First-principles data

compound; system; theory; remark; result
Si3N4-on-silicon system with (001) substrate orientation; "N vacancy (charge 0; spin moment 1 μB; 3.3 Å into the amorphous Si3N4 from the interface; nearest its centre are Si at 1.5 Å, Si at 1.5 Å and Si at 1.8 Å) in a stack"; PBEsol on HSE06 geometries; "atoms' shifts narrowly missed their lab check; one small model of the interface"; "initial-state Si 2p core-electron binding energy shift (ΔCEBE) induced by the defect on one atom lying 1.5 Å from its centre, the lower in value of 2 classes at that radius -0.06 eV; defect-induced ΔEB(Si 2p) (initial state, one atom 1.5 Å from the defect center, higher of 2 distinct values there) 0.15 eV; defect-induced Si 2p BE shift in the initial-state approximation (one atom, 1.8 Å from the defect center) -0.10 eV; defect-induced N 1s BE shift in the initial-state approximation (one atom, 2.2 Å from the defect center) 0.39 eV; defect-induced N 1s BE shift in the initial-state approximation (one atom, 2.5 Å from the defect center) 0.26 eV; defect-induced N 1s BE shift in the initial-state approximation (one atom, 2.6 Å from the defect center) 0.23 eV"
SiO2 on Si(001) (model 3); "Si dangling bond (backed by three O) (charge +1; 3.3 Å into the amorphous SiO2 from the interface; nearest its centre are Si at 0.0 Å, O at 1.5 Å and O at 1.6 Å) in a stack"; PBEsol on HSE06 geometries; "atoms' shifts narrowly missed their lab check; one small model of the interface"; "defect-induced Si 2p BE shift in the initial-state approximation (one atom, 0.0 Å from the defect center) 2.97 eV; defect-induced O 1s BE shift in the initial-state approximation (one atom, 1.5 Å from the defect center) 2.23 eV; defect-induced O 1s BE shift without final-state effects (mean of 2 atoms 1.6 Å from the defect center) 2.28 eV; defect-induced Si 2p BE shift in the initial-state approximation (one atom, 3.0 Å from the defect center) 1.15 eV; initial-state Si 2p core-electron binding energy shift (ΔCEBE) induced by the defect on one atom lying 3.2 Å from its centre, the lower in value of 2 classes at that radius 0.98 eV; defect-induced ΔEB(Si 2p) (initial state, one atom 3.2 Å from the defect center, higher of 2 distinct values there) 1.16 eV"
4H-SiC(11-20) with an overlayer of SiO2; "C vacancy (charge -2; 3.8 Å into the 4H-SiC from the interface; nearest its centre are Si at 1.2 Å, Si at 1.8 Å and Si at 1.9 Å) in a stack"; PBEsol on HSE06 geometries; "atoms' shifts narrowly missed their lab check; one small model of the interface"; "defect-induced Si 2p BE shift in the initial-state approximation (one atom, 1.2 Å from the defect center) -0.94 eV; defect-induced Si 2p BE shift in the initial-state approximation (one atom, 1.8 Å from the defect center) -1.31 eV; initial-state Si 2p core-electron binding energy shift (ΔCEBE) induced by the defect on one atom lying 1.9 Å from its centre, the lower in value of 2 classes at that radius -1.40 eV; defect-induced ΔEB(Si 2p) (initial state, one atom 1.9 Å from the defect center, higher of 2 distinct values there) -1.34 eV; initial-state C 1s binding-energy shift caused by the defect (mean over 3 atoms 3.0 Å from the defect's centre, the 4th highest in value of 4 sorts there) -1.05 eV; initial-state C 1s core-electron binding energy shift (ΔCEBE) induced by the defect on one atom lying 3.0 Å from its centre, the 3rd of 4 classes at that radius from highest to lowest value -0.74 eV"
Si3N4 on the polar faces of Al0.25Ga0.75N; "interstitial H (charge -1; 4.9 Å into the amorphous Si3N4 from the interface at the metal face (0001) of Al0.25Ga0.75N; nearest its centre are H at 0.0 Å, Si at 1.5 Å and N at 2.4 Å) in a stack"; PBEsol on HSE06 geometries; "atoms' shifts narrowly missed their lab check; one small model of the interface"; "defect-induced Si 2p BE shift in the initial-state approximation (one atom, 1.5 Å from the defect center) -1.03 eV; initial-state N 1s core-electron binding energy shift (ΔCEBE) induced by the defect on one atom lying 2.4 Å from its centre, the lower in value of 2 classes at that radius -0.99 eV; average initial-state N 1s BE shift due to the defect for the 2 atoms in the higher-valued of 2 groups 2.4 Å from its center -0.92 eV; defect-induced N 1s BE shift in the initial-state approximation (one atom, 2.5 Å from the defect center) -0.54 eV; defect-induced Si 2p BE shift in the initial-state approximation (one atom, 2.6 Å from the defect center) -0.49 eV; defect-induced N 1s BE shift in the initial-state approximation (one atom, 2.6 Å from the defect center) -0.41 eV"